formula; symmetry; functional; theoretical VBM–CBM gap [eV]
ordered InSe₀.₇₅S₀.₂₅; P6₃mc, No. 186; TASK; 1.63